Computed values

Calculations on In on the Al site in BaCaCuAl intermetallic [R3m, no. 160] (sublattice concentration 1/7) with PBEsol yield a substitution energy E_sub of -0.20 eV.

With HSE06, we obtain for neutral Mo on the Rh site (site 2 of 3) in Mo2IrRh5 intermetallic [Amm2, no. 38] (supercell size: 32 atoms, reference: pure elements) (remark: doubtful: it includes the strain energy of another functional's geometry) a formation energy of 0.01 eV.

With optPBE-vdW, we obtain for InGa3TeSe3 [P1] a calculated largest gap near EF of 0.547 eV and a calculated E_LUMO − E_HOMO of 0.547 eV.

With PBEsol+D3(BJ), we obtain for magnesium zinc oxide (Mg2Zn5O7) [Immm, no. 71] (remark: doubtful: it includes the strain energy of another functional's geometry) a formation energy of -1.85 eV/atom.